- MgZnO2 (space group P-42_1m), neutral zinc-on-magnesium antisite defect (ZnMg) (site 2 of 2), 32-site supercell, all Δμ = 0 relative to the elemental phases: r²SCAN defect formation enthalpy ΔH_f 2.37 eV
- CoCuSn2 (space group P-6m2), neutral tin monovacancy (VSn) (next to 6 Co), 32-site supercell, all Δμ = 0 relative to the elemental phases: AM05 (remark: doubtful: it includes the strain energy of another functional's geometry) defect formation enthalpy ΔH_f 3.60 eV
- InB4P5 (space group Cm), neutral phosphorus self-interstitial (P_{i}), 30-site supercell, all Δμ = 0 relative to the elemental phases: PET-OMat-S (machine-learned potential) defect formation enthalpy ΔH_f 3.54 eV
- La2Pd5Ge2 (space group P4/mmm), neutral Pd-on-Ge antisite, 36-atom cell, from the pure elements: HSE (remark: doubtful: it includes the strain energy of another functional's geometry) defect formation enthalpy ΔH_f 0.22 eV
- Mg2Zn4S5Se (space group Cm), neutral zinc-on-magnesium antisite defect (ZnMg) (site 2 of 2), 36-site supercell, all Δμ = 0 relative to the elemental phases: r²SCAN defect formation enthalpy ΔH_f 1.35 eV
- LiLuS2 (space group R-3m), neutral O interstitial, 28-atom cell, from the pure elements: HSE (remark: doubtful: it includes the strain energy of another functional's geometry) defect formation enthalpy ΔH_f -0.61 eV
- Ge5Si7C4 (space group P1), neutral silicon monovacancy (VSi) (site 1 of 7), 32-site supercell, all Δμ = 0 relative to the elemental phases: r²SCAN (remark: doubtful: a label or description may not fit the structure that was computed) defect formation enthalpy ΔH_f 0.56 eV
- Y2H2BrI3 (space group P3m1), neutral yttrium monovacancy (VY) (site 1 of 2), 32-site supercell, all Δμ = 0 relative to the elemental phases: r²SCAN+D3(BJ) defect formation enthalpy ΔH_f 9.52 eV
- TiS3 (titanium trisulfide), neutral sulfur-on-titanium antisite defect (STi) in a sheet, Ti-rich limit, 32-atom supercell: SCAN (remark: doubtful: it includes the strain energy of another functional's geometry) defect formation enthalpy ΔH_f 8.62 eV
- LuAlO3 (LuAP) (space group Imma), neutral interstitial lithium atom (Li_{i}), 40-site supercell, all Δμ = 0 relative to the elemental phases: WC (remark: doubtful: it includes the strain energy of another functional's geometry) defect formation enthalpy ΔH_f 4.12 eV
- Mg2ScSbO6 (space group R3), neutral Sc interstitial, 40-atom cell, from the pure elements: LDA (remark: doubtful: it includes the strain energy of another functional's geometry) defect formation enthalpy ΔH_f -1.27 eV
- In3Al5N8 (space group Cm), neutral In vacancy (site 3 of 3), 48-atom cell, from the pure elements: PET-OMat-S (machine-learned potential) defect formation enthalpy ΔH_f 5.74 eV
- CaTi2Ir2 (space group I4/mmm), neutral calcium-on-titanium antisite defect (CaTi), 25-site supercell, all Δμ = 0 relative to the elemental phases: r²SCAN+SOC (remark: doubtful: it includes the strain energy of another functional's geometry) defect formation enthalpy ΔH_f 2.12 eV
- MgCd2ZnTe4 (space group Pmm2), neutral zinc monovacancy (VZn), 32-site supercell, all Δμ = 0 relative to the elemental phases: HSE (remark: doubtful: it includes the strain energy of another functional's geometry) defect formation enthalpy ΔH_f 3.42 eV
- CuMn2Se4 (space group Fd-3m), neutral Se-on-Cu antisite, 28-atom cell, from the pure elements: PET-OMat-S (machine-learned potential) defect formation enthalpy ΔH_f 1.73 eV
- Hf6Ta2C5N3 (space group Pm), neutral hafnium monovacancy (VHf) (site 6 of 6), 32-site supercell, all Δμ = 0 relative to the elemental phases: GGA-PBEsol defect formation enthalpy ΔH_f 6.64 eV
- Ge4Si (space group Cm), neutral germanium monovacancy (VGe) (site 5 of 8), Ge-rich limit, 50-atom supercell: AM05 (remark: doubtful: it includes the strain energy of another functional's geometry) defect formation enthalpy ΔH_f 2.66 eV
- Pb7S5SeTe (space group Cm), neutral lead monovacancy (VPb) (site 4 of 7), 42-site supercell, all Δμ = 0 relative to the elemental phases: r²SCAN+rVV10 defect formation enthalpy ΔH_f 2.50 eV
- NiCo2Te4 (space group I4_1/amd), neutral nickel self-interstitial (Ni_{i}), 28-site supercell, all Δμ = 0 relative to the elemental phases: LDA (remark: doubtful: it includes the strain energy of another functional's geometry) defect formation enthalpy ΔH_f 0.34 eV
- Ti3Co2Al3 (space group P-62m), neutral titanium-on-aluminum antisite defect (TiAl), 24-site supercell, all Δμ = 0 relative to the elemental phases: GGA-PBEsol defect formation enthalpy ΔH_f 1.43 eV
- Pt13Ni3 (space group Amm2), neutral platinum monovacancy (VPt) (site 6 of 7), Ni-rich limit, 32-atom supercell: HSE (remark: doubtful: it includes the strain energy of another functional's geometry) defect formation enthalpy ΔH_f 0.21 eV
- Ga4Se3S (space group C2/m), neutral selenium-on-sulfur antisite defect (SeS), 32-site supercell, all Δμ = 0 relative to the elemental phases: LDA (remark: doubtful: it includes the strain energy of another functional's geometry) defect formation enthalpy ΔH_f 0.29 eV
- Ti3Nb2Al2C3 (space group R-3m), neutral C vacancy (next to 3 Nb and 3 Ti), 40-atom cell, from the pure elements: PET-MAD-S 1.6 (machine-learned potential) defect formation enthalpy ΔH_f 2.17 eV
- RuCu3Al8 (space group Pm-3m), neutral ruthenium-on-aluminum antisite defect (RuAl), 24-site supercell, all Δμ = 0 relative to the elemental phases: PET-MAD-S 1.6 (machine-learned potential) defect formation enthalpy ΔH_f 1.40 eV
- In4Al3As4Sb3 (space group Imm2), neutral arsenic monovacancy (VAs) (site 4 of 4), 28-site supercell, all Δμ = 0 relative to the elemental phases: SCAN+rVV10 (remark: doubtful: it includes the strain energy of another functional's geometry) defect formation enthalpy ΔH_f 2.81 eV
- Sr3AsClBr2 (space group P4/mmm), neutral chlorine-on-bromine antisite defect (ClBr), 28-site supercell, all Δμ = 0 relative to the elemental phases: LDA (remark: doubtful: it includes the strain energy of another functional's geometry) defect formation enthalpy ΔH_f -0.23 eV
- Ba2Au3Zn4Al (space group P-4m2), neutral aluminum monovacancy (VAl), 40-site supercell, all Δμ = 0 relative to the elemental phases: MS-PBEl (remark: doubtful: it includes the strain energy of another functional's geometry) defect formation enthalpy ΔH_f 0.82 eV
- Sn6Ge9Si (space group Cm), neutral Ge vacancy (site 9 of 9), 32-atom cell, from the pure elements: r²SCAN (remark: doubtful: a label or description may not fit the structure that was computed) defect formation enthalpy ΔH_f 1.92 eV
- Cr3HfTi2N6 (space group P3m1), neutral N vacancy (site 2 of 6), 48-atom cell, from the pure elements: BEEF-vdW (remark: doubtful: it includes the strain energy of another functional's geometry) defect formation enthalpy ΔH_f 2.23 eV
- Rb2PtAs2 (space group C2/c), neutral Pt interstitial, 30-atom cell, from the pure elements: PET-OMat-S (machine-learned potential) defect formation enthalpy ΔH_f 0.45 eV
- CaMg6Zn6 (space group P6/mmm), neutral magnesium monovacancy (VMg) (12-fold site), 39-site supercell, all Δμ = 0 relative to the elemental phases: HSE (remark: doubtful: it includes the strain energy of another functional's geometry) defect formation enthalpy ΔH_f 0.47 eV
- YSc4InN6 (space group Pm), neutral nitrogen monovacancy (VN) (next to 1 In and 5 Sc), 24-site supercell, all Δμ = 0 relative to the elemental phases: SevenNet-0 (machine-learned potential) defect formation enthalpy ΔH_f 3.33 eV